Simulation summary

[HSE06 on r²SCAN geometries] amorphous In-Ga mixed oxide with a molar In-to-Ga ratio of 2:1, O atom (bonded to 3 In; 1.80 Å from the defect) at interstitial H (charge +1; as a hydroxyl; nearest metals In at 2.5 Å, In at 2.5 Å, In at 2.8 Å, In at 3.0 Å and In at 3.1 Å) (remark: such values missed their lab check; a learned potential made the glass; the sign means little, as η is near 1): quadrupole coupling C_Q of ¹⁷O = 2.94 MHz
[hybrid DFT (HSE06)] quartz (silicon dioxide) (P3_221), Na_i-Ge_Si, charge 0, spin 1/2, about C1 symmetry, nucleus: O with 1 Si at 1.60 Å, 1 Ge at 1.84 Å and 1 Na at 2.34 Å, 1.84 Å from the atom with the most spin (remark: this charge is never the stable one): net p spin on the atom (in its PAW sphere) = 0.018 electrons
[rev-vdW-DF2] pristine Al(111), ordered monolayer of the phosphonic acid C6H2F5O3P (R-PO(OH)2 → RPO3H* + ½ H2, R = pentafluorophenyl), 4.15 molecules per nm², 2 per cell (remark: not checked against measurements): work function of the uncoated surface = 4.23 eV
[r²SCAN+rVV10 on rescaled rev-vdW-DF2 geometries] subsurface O interstitial at the Si-terminated TaSi2(10-12) surface, the most weakly bound atom of an adsorbed layer of 9.8 O atoms/nm² (10 per cell), with the others left on the surface, most stable site 2.15 to 4.3 Å deep (remark: the same calculation in rev-vdW-DF2 missed its lab check on pure metals; reference state: metastable, as a structure with one of the layer's atoms under the surface lies lower): energy relative to O on the surface = 3.12 eV
[RPBE + defect scattering theory] platinum silicide (Pnma), C_Pt-derived rearranged defect (remark: not checked against measurements; the crystal distorts easily, so it may depend on the cell; a host atom left its site as it relaxed): residual resistivity in the dilute limit (averaged over directions) = 44.3 μΩ cm per at.%
[rev-vdW-DF2//r²SCAN+rVV10] PH3 adsorption on the bare tetragonal-phase SrTiO3(001) slab, SrO termination, coverage 0.83 per nm², intact (remark: not checked against measurements; the real surface's reconstruction is left out): adsorption energy (negative if bound) = -0.35 eV
[DD-PBE0] O vacancy in amorphous In–Ga–Zn–O with a cation ratio In:Ga:Zn of 2:1:1 (remark: a learned potential made the glass; not checked against measurements; some of its traps are shallow in r2SCAN, and may ionise in a larger cell): standard deviation over sites of the transition level (+2/0, after any downhill hop at each charge) = 0.29 eV
[rev-vdW-DF2] clean rutile SnO2 (110) surface, ordered monolayer of the sulfonic acid C6H6O3S (R-SO3H → RSO3* + H*, R = phenyl, H* on a surface anion) (remark: not checked against measurements; sensitive to the slab's thickness; a small difference, which magnifies errors): reaction energy per added molecule (on going from 2.33 to 3.11 per nm², negative if favourable) = -2.0 eV
[rev-vdW-DF2] I atom adsorbed on Rh(111) at a F precoverage of 9.9 nm⁻², 1.01 nm² cell: shortest bond from adsorbate I to surface Rh = 2.63 Å
[HSE06-D3(BJ)//r²SCAN+rVV10] (-111) surface of monoclinic HfO2, hydroxylated with 2.3 terminal and 2.3 bridging OH per nm², reaction O-H* + GeF4 → O-GeF3* + HF (first ligand exchange), 1.31 nm² cell (remark: r2SCAN+rVV10 missed its lab check on barriers): transition-state energy (relative to the separated reactants) = -1.83 eV, reverse barrier (from the adsorbed products) = 0.68 eV
[DD-r²SCAN] zincblende indium(III) phosphide, point defect In_P, net spin 3 μB at charge +1 and 2 μB at charge 0 (remark: such barriers missed their lab check, and real ones can be far lower): Marcus capture barrier (electron capture at charge +1) = 0.27 eV, classical capture barrier from the configuration-coordinate curves (hole capture at charge 0) = 0.28 eV, Marcus capture barrier (hole capture at charge 0) = 0.18 eV
[r²SCAN on HSE06 geometries] rutile TiO2 (P42/mnm), Mn on Ti's site, charge +1, spin 2, about C1 symmetry, nucleus: Ti with 6 O at 1.91 to 2.07 Å, 2.92 Å from the atom with the most spin, mean of 2 alike (remark: not checked against measurements; a lower, rearranged state exists): quadrupole coupling eQVzz/h of ⁴⁷Ti = -21.8 MHz
[DFT (PBEsol)] AlN(10-10) with 1 ML NH2 atop surface Al and 1 ML H atop surface N (one per site), band of the antisymmetric Al-N stretch of NH bonded to three Al (one mode per cell) at the reacting site after the step N-H* + HfCl4 → N-HfCl3* + HCl, 0.9 nm² cell (remark: not checked against measurements; the product may have lower forms; less sure, as it couples to atoms that were held; rough, from few k-points): infrared intensity (per cell, summed over both in-plane directions) = 63 km/mol
[HSE06-D3(BJ)//r²SCAN+rVV10] clean AlAs(001)-c(4×4)β surface, reaction AsH2C(CH3)3(g) → AsHC(CH3)3* + H* (dissociative adsorption) at the two atoms of one dimer (bare As and bare As), the dimer is the middle one of its block, 1.28 nm² cell (remark: not checked against measurements): adsorption energy before reaction (negative if bound) = -0.71 eV, reaction energy (from the separated reactants to the product, at the best site found) = -0.99 eV
[r²SCAN+rVV10 on r²SCAN geometries] hydroxylated α-phase Al2O3(0001) bearing 15.3 μ-OH per nm², one impact of a neutral 25 eV Ar atom, incident along the normal, aimed at a point 0.1 Å from the highest Al atom, on a line that passes 1.63 Å from H 0.8 Å above the top and 1.67 Å from H 0.8 Å above the top, slab at 0 K, at the moment of the greatest force on the projectile (remark: not checked against measurements; one trajectory, not a mean): potential energy (relative to the slab at rest and the projectile far away) = 14.10 eV
[r²SCAN+rVV10] Pca2₁ HfO2 with 12.5% Y on cation sites, compensated by vacancies on 3.12% of O sites, (111) film at 0% biaxial strain, one quasi-random Hf28Y4O62 cell, uniform polarization reversal through the tetragonal structure (remark: the tetragonal structure is distorted): mean travel of the anions relative to the cations = 0.411 Å, effective charge of an anion over its travel = -1.99 e
[G0W0@ωB97X-D3(BJ)//ωB97X-D3(BJ)] gaseous MoCp(CO)2(NO), name: dicarbonyl(cyclopentadienyl)(nitrosyl)molybdenum (remark: not checked against measurements): binding energy of occupied level 13 (counted from the highest, with levels of like energy grouped) = 18.1 eV, binding energy of occupied level 14 (counted from the highest, with levels of like energy grouped) = 18.4 eV, binding energy of occupied level 15 (counted from the highest, with levels of like energy grouped) = 18.6 eV, binding energy of occupied level 16 (counted from the highest, with levels of like energy grouped) = 18.6 eV, binding energy of occupied level 17 (counted from the highest, with levels of like energy grouped) = 21.0 eV, binding energy of occupied level 18 (counted from the highest, with levels of like energy grouped) = 23.2 eV
[r²SCAN+rVV10] Cl adsorbed on clean Au(100), coverage 0.7 nm⁻², 1.34 nm² cell: mean Bader charge before the modification (surface Au bonded to 1 Cl of the added atoms) = -0.04 e, mean Bader charge after the modification (surface Au bonded to 1 Cl of the added atoms) = 0.11 e, mean length of the intact back bonds to Au before the modification (surface Au bonded to 1 Cl of the added atoms) = 2.891 Å, mean length of the intact back bonds to Au after the modification (surface Au bonded to 1 Cl of the added atoms) = 2.956 Å
[hybrid DFT (HSE06)] Si DB backed by three O atoms near the Si(001)/SiO2 interface, 3.1 Å into the amorphous SiO2 from interface 1, total charge 0, reaction: Si-Cl + H2O → Si-OH + HCl (remark: one path at one site in one model; the reactants have a lower arrangement; the products have a lower arrangement; not checked against measurements): reaction energy (final less initial state) = -0.55 eV
[hybrid DFT (HSE06)] Na/In co-substituted wurtzite ZnO with cation-site fractions of 25% Na and 25% In, stress-free, one quasi-random Zn24Na12In12O48 cell, single domain (remark: the same calculation in r2SCAN+rVV10 missed its lab check; uncertain, as one strain is very soft): piezoelectric constant d31 = -14.4 pm/V, piezoelectric constant d15 = -11.8 pm/V
[DFT (r2SCAN)] RuAl(110)/SiO2(0001) coincidence interface (α-quartz, O-terminated), Si on Al site, one solute atom per 1.26 nm², matched at 10:6 surface cells, rotated by 0°, SiO2 strained by 1.1% and -1% (remark: this method missed its lab check; an idealized interface, with no sites tried inside the SiO2; the partner has distorted; may not be fully relaxed; the host has moments that may be an artifact; the interface was relaxed in a higher electronic state; the conductor would break within itself first; the fracture surfaces are metastable; the bare oxygen-rich face may have a lower form): Rice-Wang change in the work of separation per solute atom (negative if embrittling) (solute on the RuAl fracture surface) = 0.03 eV, change in the work of separation per area (solute on the RuAl fracture surface) = 0.00 J/m²
[r²SCAN ΔSCF on r²SCAN+rVV10 geometries] pristine Cu(111), Cl atom (bonded to 2 Al) of intact adsorbed Al2Cl6, coverage 1.14 per nm² (remark: its lab check passed, but had no case like this; partly dissociated, with a bond stretched by over 18%; at best metastable, as a reacted form is lower): core-level Cl 2p3/2 binding energy (from the Fermi level, calibrated to one measured line) = 200.09 eV
[r²SCAN on r²SCAN+rVV10 geometries] TiN(111) with a full NH adlayer extending the nitrogen sublattice, N atom (in C8H24N4Ta; bonded to 2 C and Ta; accepting an H bond from N; one of 4 alike) of the adsorbed product of the step N-H* + Ta(NMe2)5 → N-Ta(NMe2)4* + HNMe2, coverage 1.08 per nm² (remark: an idealized termination; the product may have lower forms): Bader charge of N (ground state) = -1.24 e, range of the initial-state N 1s shifts over the like atoms (highest less lowest) = 0.34 eV
[PBEsol ΔSCF on HSE06 geometries] SiO2 on the polar planes of GaN, Si atom (bonded to 3 O at 1.58 to 1.60 Å and 1 H at 1.60 Å; bonded to the added H; 1.9 Å into the amorphous SiO2 from the interface at the Ga face (0001) of GaN) at an O vacancy with added H (charge +1; 0.9 Å into the amorphous SiO2 from the interface at the Ga face (0001) of GaN) in a stack (remark: atoms' shifts narrowly missed their lab check; one small model of the interface; the frozen core made Si's shifts 12% too large in test molecules): core-level Si 2p binding-energy shift (relative to the same atom without the defect) = 0.67 eV, initial-state part of the Si 2p shift (relative to the same atom without the defect) = 0.90 eV, final-state (screening) part of the Si 2p shift (relative to the same atom without the defect) = -0.23 eV